| Compound | Case | Functional | Remark | Result |
|---|---|---|---|---|
| amorphous Ga-Zn oxide (Ga:Zn = 1:2) | O atom (bonded to 1 Ga and 3 Zn; 2.90 Å from the defect) at interstitial H (charge -1; as H on metal; nearest metals Ga at 1.6 Å, Zn at 1.7 Å, Zn at 2.8 Å, Ga at 3.1 Å and Zn at 3.4 Å) | r²SCAN | not checked against measurements; a learned potential made the glass; usually not the lowest form at this charge; includes a lasting rearrangement of the glass; without the cell's charged background, about 0.2 eV higher per unit of positive charge; with the core hole its sign may differ | O 1s BE shift (initial state only) vs. mean O BE of the defect-free film 0.20 eV; initial-state ΔBE(O 1s) vs. the same atom without the defect -0.14 eV |
| amorphous In-Ga-Zn oxide (In:Ga:Zn = 1:1:4) | O atom (bonded to 1 Ga and 3 Zn; 3.18 Å from the defect) at an O vacancy with one H 4.2 Å away (charge -1; as H on metal; the missing O was bonded to 1 In and 3 Zn; the metals nearest to the vacant site are Ga at 1.5 Å, In at 1.8 Å, Zn at 2.5 Å, Zn at 2.6 Å and Zn at 3.3 Å) | r²SCAN | not checked against measurements; a learned potential made the glass; metals trap two of the electrons, and in HSE06 such forms are almost never as stable as charge +1; without the cell's charged background, about 0.2 eV higher per unit of positive charge; with the core hole its sign may differ | O 1s BE shift (initial state only) vs. mean O BE of the defect-free film -0.29 eV; initial-state ΔBE(O 1s) vs. the same atom without the defect 0.01 eV |
| amorphous ternary oxide containing indium and gallium in a mole ratio of 1 to 5 | O atom (bonded to 3 Ga; 2.51 Å from the defect) at interstitial H (charge -1; as H on metal; nearest metals Ga at 1.6 Å, Ga at 1.7 Å, Ga at 2.7 Å, Ga at 3.1 Å and Ga at 3.1 Å) | r²SCAN | not checked against measurements; a learned potential made the glass; usually not the lowest form at this charge; without the cell's charged background, about 0.2 eV higher per unit of positive charge; with the core hole its sign may differ | O 1s BE shift (initial state only) vs. mean O BE of the defect-free film -0.55 eV; initial-state ΔBE(O 1s) vs. the same atom without the defect -0.07 eV |
| amorphous ternary oxide containing gallium and zinc in a mole ratio of 2 to 1 | O atom (bonded to 3 Ga; 3.03 Å from the defect) at interstitial H (charge -1; as a hydroxyl; nearest metals Ga at 2.4 Å, Ga at 2.5 Å, Ga at 2.6 Å, Ga at 2.8 Å and Zn at 3.0 Å) | r²SCAN | not checked against measurements; a learned potential made the glass; metals trap two of the electrons; includes a lasting rearrangement of the glass; without the cell's charged background, about 0.2 eV higher per unit of positive charge; with the core hole its sign may differ | O 1s BE shift (initial state only) vs. mean O BE of the defect-free film 0.69 eV; initial-state ΔBE(O 1s) vs. the same atom without the defect -0.13 eV |
| amorphous ternary oxide containing indium and gallium in a mole ratio of 3 to 1 | O atom (bonded to 2 In and 1 Ga; 3.64 Å from the defect) at interstitial H (charge +1; as a hydroxyl; nearest metals In at 2.4 Å, In at 2.6 Å, Ga at 2.8 Å, In at 2.8 Å and In at 3.0 Å) | r²SCAN | not checked against measurements; a learned potential made the glass; includes a lasting rearrangement of the glass; without the cell's charged background, about 0.2 eV higher per unit of positive charge; with the core hole its sign may differ | O 1s BE shift (initial state only) vs. mean O BE of the defect-free film -0.11 eV; initial-state ΔBE(O 1s) vs. the same atom without the defect -0.05 eV |
| amorphous oxide with a metal composition of In:Ga:Zn = 3:1:1 | O atom (bonded to 3 In and 1 Zn; 3.71 Å from the defect) at an O vacancy holding two H (charge 0; as two H on metals; the missing O was bonded to 3 In and 1 Zn; nearest metals In at 2.1 Å, In at 2.1 Å, Zn at 2.3 Å, In at 2.5 Å and Zn at 2.9 Å) | r²SCAN | not checked against measurements; a learned potential made the glass; with the core hole its sign may differ | O 1s BE shift (initial state only) vs. mean O BE of the defect-free film 0.30 eV; initial-state ΔBE(O 1s) vs. the same atom without the defect -0.06 eV |
| amorphous ternary oxide containing indium and zinc in a mole ratio of 2 to 1 | O atom (bonded to 3 In and 1 Zn; 2.89 Å from the defect) at an O vacancy with one H 3.1 Å away (charge -1; as H on metal; the missing O was bonded to 3 In; the metals nearest to the vacant site are In at 1.5 Å, In at 2.1 Å, In at 2.4 Å, Zn at 2.4 Å and In at 3.6 Å) | r²SCAN | not checked against measurements; a learned potential made the glass; it may ionize in a larger cell; metals trap two of the electrons, and in HSE06 such forms are almost never as stable as charge +1; includes a lasting rearrangement of the glass; without the cell's charged background, about 0.2 eV higher per unit of positive charge; with the core hole its sign may differ | O 1s BE shift (initial state only) vs. mean O BE of the defect-free film 0.62 eV; initial-state ΔBE(O 1s) vs. the same atom without the defect 0.39 eV |
| amorphous ternary oxide containing indium and gallium in a mole ratio of 1 to 1 | O atom (neighbours In at 2.13 Å (which has 6 O), In at 2.14 Å (5 O), In at 2.16 Å (6 O)), defect-free, melt-quenched sample 5 | r²SCAN | not checked against measurements; a learned potential made the glass | O 1s BE shift (initial state only) vs. mean O BE of the defect-free film -0.35 eV |
| amorphous In-Ga-Zn oxide (In:Ga:Zn = 1:1:2) | O atom (bonded to 2 In and 2 Zn; 3.98 Å from the defect) at interstitial H (charge +1; as a hydroxyl; nearest metals Ga at 2.4 Å, Zn at 2.5 Å, Ga at 2.7 Å, Zn at 2.8 Å and In at 2.9 Å) | r²SCAN | not checked against measurements; a learned potential made the glass; without the cell's charged background, about 0.2 eV higher per unit of positive charge; with the core hole its sign may differ | O 1s BE shift (initial state only) vs. mean O BE of the defect-free film -0.02 eV; initial-state ΔBE(O 1s) vs. the same atom without the defect 0.16 eV |
| amorphous In-Zn oxide (In:Zn = 1:5) | O atom (bonded to 4 Zn; 2.65 Å from the defect) at an O vacancy holding two H (charge 0; as two H on metals; the missing O was bonded to 4 Zn; nearest metals Zn at 1.9 Å, Zn at 1.9 Å, Zn at 2.3 Å, Zn at 2.4 Å and Zn at 3.1 Å) | r²SCAN | not checked against measurements; a learned potential made the glass; with the core hole its sign may differ | O 1s BE shift (initial state only) vs. mean O BE of the defect-free film 0.26 eV; initial-state ΔBE(O 1s) vs. the same atom without the defect 0.19 eV |
| amorphous In-Ga oxide (In:Ga = 2:1) | O atom (bonded to 2 In and 1 Ga; 3.13 Å from the defect) at an O vacancy (charge +2; the missing O was bonded to 2 In and 2 Ga; nearest metals In at 2.1 Å, Ga at 2.2 Å, In at 2.2 Å, Ga at 2.5 Å and Ga at 3.7 Å) | r²SCAN | not checked against measurements; a learned potential made the glass; without the cell's charged background, about 0.2 eV higher per unit of positive charge; with the core hole its sign may differ | O 1s BE shift (initial state only) vs. mean O BE of the defect-free film -0.40 eV; initial-state ΔBE(O 1s) vs. the same atom without the defect 0.27 eV |
| amorphous Ga-Zn oxide (Ga:Zn = 1:1) | O atom (bonded to 1 Ga and 3 Zn; 3.73 Å from the defect) at interstitial H (charge -1; as a hydroxyl; nearest metals Zn at 2.2 Å, Zn at 2.5 Å, Ga at 2.7 Å, Ga at 2.8 Å and Ga at 3.0 Å) | r²SCAN | not checked against measurements; a learned potential made the glass; metals trap two of the electrons; without the cell's charged background, about 0.2 eV higher per unit of positive charge; with the core hole its sign may differ | O 1s BE shift (initial state only) vs. mean O BE of the defect-free film -0.35 eV; initial-state ΔBE(O 1s) vs. the same atom without the defect -0.28 eV |
| amorphous ternary oxide containing indium and zinc in a mole ratio of 5 to 1 | O atom (bonded to 3 In and 1 Zn; to 2 In and 1 Zn without the defect; 3.25 Å from the defect) at an O vacancy (charge +2; the missing O was bonded to 3 In and 1 Zn; nearest metals Zn at 1.3 Å, In at 2.3 Å, In at 2.4 Å, In at 2.9 Å and Zn at 3.2 Å) | r²SCAN | not checked against measurements; a learned potential made the glass; includes a lasting rearrangement of the glass; without the cell's charged background, about 0.2 eV higher per unit of positive charge; with the core hole its sign may differ | O 1s BE shift (initial state only) vs. mean O BE of the defect-free film 0.30 eV; initial-state ΔBE(O 1s) vs. the same atom without the defect 0.50 eV |
| amorphous oxide with a metal composition of In:Ga:Zn = 3:2:1 | O atom (bonded to 3 In and 1 Ga; 3.09 Å from the defect) (the higher in shift of 2 such) at interstitial H (charge +1; as a hydroxyl; nearest metals Ga at 2.4 Å, In at 2.6 Å, Ga at 2.7 Å, Ga at 3.1 Å and Ga at 3.2 Å) | r²SCAN | not checked against measurements; a learned potential made the glass; includes a lasting rearrangement of the glass; without the cell's charged background, about 0.2 eV higher per unit of positive charge; with the core hole its sign may differ | O 1s BE shift (initial state only) vs. mean O BE of the defect-free film 0.19 eV; initial-state ΔBE(O 1s) vs. the same atom without the defect 0.04 eV |
| amorphous ternary oxide containing gallium and zinc in a mole ratio of 1 to 5 | O atom (neighbours Ga at 1.79 Å (which has 4 O), Ga at 1.83 Å (4 O), Zn at 2.12 Å (5 O)), defect-free, melt-quenched sample 5 | r²SCAN | not checked against measurements; a learned potential made the glass | O 1s BE shift (initial state only) vs. mean O BE of the defect-free film 0.10 eV |
| amorphous oxide with a metal composition of In:Ga:Zn = 3:1:2 | O atom (bonded to 2 In, 1 Ga and 1 Zn; to 3 In and 1 Ga without the defect; 2.16 Å from the defect) at an O vacancy with one H 3.6 Å away (charge -1; as H on metal; the missing O was bonded to 3 In and 1 Ga; the metals nearest to the vacant site are Zn at 1.5 Å, Ga at 1.6 Å, In at 2.5 Å, Zn at 2.8 Å and Zn at 3.5 Å) | r²SCAN | not checked against measurements; a learned potential made the glass; it may ionize in a larger cell; metals trap two of the electrons, and in HSE06 such forms are almost never as stable as charge +1; without the cell's charged background, about 0.2 eV higher per unit of positive charge; with the core hole its sign may differ | O 1s BE shift (initial state only) vs. mean O BE of the defect-free film -0.07 eV; initial-state ΔBE(O 1s) vs. the same atom without the defect 0.20 eV |
| amorphous oxide with a metal composition of In:Ga:Zn = 10:1:1 | O atom (bonded to 4 In; 3.31 Å from the defect) at an O vacancy (charge +2; the missing O was bonded to 3 In and 1 Ga; nearest metals Ga at 2.0 Å, In at 2.3 Å, In at 2.4 Å, In at 2.9 Å and In at 3.5 Å) | r²SCAN | not checked against measurements; a learned potential made the glass; includes a lasting rearrangement of the glass; without the cell's charged background, about 0.2 eV higher per unit of positive charge; with the core hole its sign may differ | O 1s BE shift (initial state only) vs. mean O BE of the defect-free film -0.11 eV; initial-state ΔBE(O 1s) vs. the same atom without the defect -0.17 eV |
| amorphous In-Ga-Zn oxide (In:Ga:Zn = 1:3:2) | O atom (bonded to 3 In and 1 Ga; to 2 In and 1 Ga without the defect; 2.87 Å from the defect) at interstitial H (charge +1; as a hydroxyl; nearest metals Zn at 2.2 Å, Zn at 2.4 Å, In at 2.6 Å, Zn at 2.6 Å and Ga at 2.9 Å) | r²SCAN | not checked against measurements; a learned potential made the glass; without the cell's charged background, about 0.2 eV higher per unit of positive charge; with the core hole its sign may differ | O 1s BE shift (initial state only) vs. mean O BE of the defect-free film 0.05 eV; initial-state ΔBE(O 1s) vs. the same atom without the defect 0.03 eV |
| a-Ga2O3 | O atom (bonded to 3 Ga; 3.19 Å from the defect) (the higher in shift of 2 such) at interstitial H (charge -1; as a hydroxyl; nearest metals Ga at 2.4 Å, Ga at 2.5 Å, Ga at 2.6 Å, Ga at 2.6 Å and Ga at 2.9 Å) | r²SCAN | not checked against measurements; a learned potential made the glass; metals trap two of the electrons; includes a lasting rearrangement of the glass; without the cell's charged background, about 0.2 eV higher per unit of positive charge; with the core hole its sign may differ | O 1s BE shift (initial state only) vs. mean O BE of the defect-free film -0.11 eV; initial-state ΔBE(O 1s) vs. the same atom without the defect 0.13 eV |
| amorphous oxide with a metal composition of In:Ga:Zn = 2:1:1 | O atom (bonded to 2 In and 2 Ga; 3.17 Å from the defect) at an O vacancy (charge +2; the missing O was bonded to 2 In, 1 Ga and 1 Zn; nearest metals In at 2.1 Å, Ga at 2.4 Å, In at 2.7 Å, Zn at 2.7 Å and In at 3.5 Å) | r²SCAN | not checked against measurements; a learned potential made the glass; without the cell's charged background, about 0.2 eV higher per unit of positive charge; with the core hole its sign may differ | O 1s BE shift (initial state only) vs. mean O BE of the defect-free film 0.48 eV; initial-state ΔBE(O 1s) vs. the same atom without the defect 0.19 eV |
| amorphous oxide with a metal composition of In:Ga:Zn = 2:1:3 | O atom (bonded to 2 In and 2 Zn; 2.54 Å from the defect) at interstitial H (charge -1; as H on metal; nearest metals In at 1.9 Å, In at 2.5 Å, In at 2.5 Å, Zn at 2.5 Å and Ga at 2.7 Å) | r²SCAN | not checked against measurements; a learned potential made the glass; usually not the lowest form at this charge; without the cell's charged background, about 0.2 eV higher per unit of positive charge; with the core hole its sign may differ | O 1s BE shift (initial state only) vs. mean O BE of the defect-free film -0.09 eV; initial-state ΔBE(O 1s) vs. the same atom without the defect -0.46 eV |
| amorphous ternary oxide containing indium and zinc in a mole ratio of 1 to 1 | O atom (bonded to 3 In; to 3 In and 1 Zn without the defect; 2.60 Å from the defect) at an O vacancy holding one H (charge -1; as H on metal; the missing O was bonded to 1 In and 2 Zn; nearest metals Zn at 1.8 Å, In at 2.4 Å, Zn at 2.4 Å, In at 3.4 Å and Zn at 3.7 Å) | r²SCAN | not checked against measurements; a learned potential made the glass; it may ionize in a larger cell; metals trap two of the electrons, and in HSE06 such forms are almost never as stable as charge +1; without the cell's charged background, about 0.2 eV higher per unit of positive charge; with the core hole its sign may differ | O 1s BE shift (initial state only) vs. mean O BE of the defect-free film -0.05 eV; initial-state ΔBE(O 1s) vs. the same atom without the defect -0.11 eV |
| amorphous oxide with a metal composition of In:Ga:Zn = 1:3:6 | O atom (bonded to 1 Ga and 2 Zn; 3.19 Å from the defect) at an O vacancy with one H 2.9 Å away (charge -1; as H on metal; the missing O was bonded to 1 Ga and 3 Zn; the metals nearest to the vacant site are Zn at 1.7 Å, Ga at 1.7 Å, Zn at 1.7 Å, Zn at 2.6 Å and Zn at 2.9 Å) | r²SCAN | not checked against measurements; a learned potential made the glass; metals trap two of the electrons, and in HSE06 such forms are almost never as stable as charge +1; without the cell's charged background, about 0.2 eV higher per unit of positive charge; with the core hole its sign may differ | O 1s BE shift (initial state only) vs. mean O BE of the defect-free film -0.22 eV; initial-state ΔBE(O 1s) vs. the same atom without the defect 0.02 eV |
| low-density amorphous InGaZnO4 (5.53 g/cm³) | O atom (bonded to 1 In and 3 Ga; 2.78 Å from the defect) at an O vacancy with one H 2.7 Å away (charge -1; as H on metal; the missing O was bonded to 1 Ga and 2 Zn; the metals nearest to the vacant site are Ga at 1.4 Å, Zn at 1.8 Å, Ga at 2.9 Å, Zn at 3.4 Å and Ga at 3.7 Å) | r²SCAN | not checked against measurements; a learned potential made the glass; metals trap two of the electrons, and in HSE06 such forms are almost never as stable as charge +1; without the cell's charged background, about 0.2 eV higher per unit of positive charge; with the core hole its sign may differ | O 1s BE shift (initial state only) vs. mean O BE of the defect-free film 0.59 eV; initial-state ΔBE(O 1s) vs. the same atom without the defect 0.18 eV |
| amorphous ternary oxide containing indium and zinc in a mole ratio of 1 to 3 | O atom (bonded to 4 Zn; 3.26 Å from the defect) at an O vacancy holding one H (charge +1; as H on metal; the missing O was bonded to 2 In and 2 Zn; nearest metals Zn at 1.9 Å, Zn at 2.2 Å, In at 2.4 Å, In at 2.4 Å and Zn at 3.1 Å) | r²SCAN | not checked against measurements; a learned potential made the glass; without the cell's charged background, about 0.2 eV higher per unit of positive charge; with the core hole its sign may differ | O 1s BE shift (initial state only) vs. mean O BE of the defect-free film 0.17 eV; initial-state ΔBE(O 1s) vs. the same atom without the defect 0.06 eV |
| amorphous In-Ga-Zn oxide (In:Ga:Zn = 5:1:6) | interstitial H (charge -1) | r²SCAN | not checked against measurements; a learned potential made the glass; without the cell's charged background, about 0.2 eV higher per unit of positive charge; with the core hole its sign may differ; some sites include a lasting rearrangement of the glass; most sites probably have a lower form | initial-state O 1s binding energy shift (averaged over O atoms within 4 Å of the defect, relative to the same atoms in the defect-free structure, mean of 28 sites) -0.09 eV; O 1s core-level shift ΔE_B in the initial-state approximation, averaged over all O within 4 Å of the defect and referenced to those atoms without the defect (lowest value among 28 sites) -0.37 eV; initial-state O 1s core-level shift (CLS) in binding energy, averaged over O within a 4 Å radius of the defect versus the same atoms in the pristine host, highest among 28 defect sites 0.15 eV |
| amorphous In-Ga-Zn oxide (In:Ga:Zn = 1:4:1) | O atom (bonded to 1 In, 1 Ga and 1 Zn; 3.38 Å from the defect) at interstitial H (charge -1; as a hydroxyl; nearest metals Ga at 2.5 Å, In at 2.7 Å, In at 2.8 Å, In at 3.2 Å and Ga at 3.2 Å) | r²SCAN | not checked against measurements; a learned potential made the glass; metals trap two of the electrons, and in HSE06 such forms are almost never as stable as charge +1; without the cell's charged background, about 0.2 eV higher per unit of positive charge; with the core hole its sign may differ | O 1s BE shift (initial state only) vs. mean O BE of the defect-free film -0.29 eV; initial-state ΔBE(O 1s) vs. the same atom without the defect 0.04 eV |
| amorphous oxide with a metal composition of In:Ga:Zn = 2:3:1 | O atom (neighbours Ga at 1.83 Å (which has 4 O), In at 2.11 Å (5 O), In at 2.13 Å (4 O); 2.59 Å from the defect) at an O vacancy holding one H (charge +1; as H on metal; the missing O was bonded to 3 In; nearest metals In at 2.0 Å, In at 2.1 Å, In at 2.4 Å, Ga at 3.1 Å and Zn at 3.3 Å) | r²SCAN | not checked against measurements; a learned potential made the glass; without the cell's charged background, about 0.2 eV higher per unit of positive charge; with the core hole its sign may differ | O 1s BE shift (initial state only) vs. mean O BE of the defect-free film 0.03 eV; initial-state ΔBE(O 1s) vs. the same atom without the defect 0.39 eV |
| amorphous ternary oxide containing gallium and zinc in a mole ratio of 5 to 1 | O atom (bonded to 3 Ga; 3.39 Å from the defect) at interstitial H (charge -1; as a hydroxyl; nearest metals Zn at 2.5 Å, Ga at 2.5 Å, Ga at 2.5 Å, Ga at 2.6 Å and Ga at 2.8 Å) | r²SCAN | not checked against measurements; a learned potential made the glass; metals trap two of the electrons; includes a lasting rearrangement of the glass; without the cell's charged background, about 0.2 eV higher per unit of positive charge; with the core hole its sign may differ | O 1s BE shift (initial state only) vs. mean O BE of the defect-free film -0.04 eV; initial-state ΔBE(O 1s) vs. the same atom without the defect -0.08 eV |
| amorphous oxide with a metal composition of In:Ga:Zn = 4:1:1 | O atom (bonded to 2 In and 2 Ga; 3.96 Å from the defect) at an O vacancy holding two H (charge 0; as two H on metals; the missing O was bonded to 3 In and 1 Zn; nearest metals In at 2.2 Å, Zn at 2.2 Å, In at 2.3 Å, In at 2.5 Å and Ga at 3.2 Å) | r²SCAN | not checked against measurements; a learned potential made the glass; with the core hole its sign may differ | O 1s BE shift (initial state only) vs. mean O BE of the defect-free film 0.24 eV; initial-state ΔBE(O 1s) vs. the same atom without the defect -0.05 eV |
| amorphous In-Ga oxide (In:Ga = 1:2) | O atom (bonded to 1 In and 2 Ga; 2.99 Å from the defect) at interstitial H (charge -1; as H on metal; nearest metals Ga at 1.5 Å, Ga at 2.8 Å, Ga at 3.0 Å, Ga at 3.3 Å and In at 3.4 Å) | r²SCAN | not checked against measurements; a learned potential made the glass; usually not the lowest form at this charge; without the cell's charged background, about 0.2 eV higher per unit of positive charge; with the core hole its sign may differ | O 1s BE shift (initial state only) vs. mean O BE of the defect-free film 0.55 eV; initial-state ΔBE(O 1s) vs. the same atom without the defect 0.00 eV |